HSE06 gives α-CaAlF$_{5}$ a high-frequency relative permittivity of 1.91, a refraction index of 1.38, an optical birefringence of 0.005, an optical reflectivity at photon energies below E$_{g}$ of 0.026 and an electronic dipole polarizability of 5.08 Å³ per formula unit. HSE06 gives Na$_{5}$TaO$_{5}$ (space group No. 15) a high-frequency relative permittivity of 2.64, a refraction index of 1.63, an optical birefringence of 0.070, an optical reflectivity at photon energies below E$_{g}$ of 0.057 and an electronic dipole polarizability of 12.9 Å³ per formula unit. r2SCAN gives cubic TiP$_{2}$O$_{7}$ (space group No. 205) a high-frequency relative permittivity of 3.43, an ε$_{ion}$ of 10.2, a refraction index of 1.85, an optical birefringence of 0.000, an optical reflectivity at photon energies below E$_{g}$ of 0.089 and an electronic dipole polarizability of 14.4 Å³ per formula unit. HSE06 predicts that Gd(OH)3 (space group P63/m) has a high-frequency relative permittivity of 3.08, a refraction index of 1.75, an optical birefringence of 0.053, an optical reflectivity at photon energies below E$_{g}$ of 0.075 and an electronic dipole polarizability of 6.13 Å³ per formula unit. HSE06 predicts that CsRb2SiF7 (space group P4/mbm) has a high-frequency relative permittivity of 2.04, a refraction index of 1.43, an optical birefringence of 0.010, an optical reflectivity at photon energies below E$_{g}$ of 0.031 and an electronic dipole polarizability of 11.6 Å³ per formula unit. HSE06 predicts that BaLa2O4 (space group Fd-3m) has a high-frequency relative permittivity of 3.45, a refraction index of 1.86, an optical birefringence of 0.000, an optical reflectivity at photon energies below E$_{g}$ of 0.090 and an electronic dipole polarizability of 15.5 Å³ per formula unit. r2SCAN predicts that Sc$_{2}$WO$_{6}$ (space group No. 136) has a high-frequency relative permittivity of 5.07, an ε$_{ion}$ of 29.1, a refraction index of 2.25, an optical birefringence of 0.098, an optical reflectivity at photon energies below E$_{g}$ of 0.148 and an electronic dipole polarizability of 14.5 Å³ per formula unit. r2SCAN predicts that SrBiNbO$_{6}$ (space group No. 163) has a high-frequency relative permittivity of 4.45, an ε$_{ion}$ of 14.9, a refraction index of 2.11, an optical birefringence of 0.500, an optical reflectivity at photon energies below E$_{g}$ of 0.127 and an electronic dipole polarizability of 17.6 Å³ per formula unit.